First-principles data

Cs2PtIClBr2 (Pm) was studied in PET-OMat-S (machine-learned potential), where its bulk modulus K equals 8 GPa.
Within PET-OMat-S (machine-learned potential), Y3GeTe2 (Immm) is found to have a bulk modulus K of 59 GPa.
the calcium magnesium oxide Ca2MgO3 (P-3m1) was studied in DFT-PBEsol, where its bulk modulus K equals 125 GPa.
Na2Li2ZrS3O (Cm) was studied in MACE-MPA-0+D3(BJ) (machine-learned potential), where its bulk modulus K equals 45 GPa.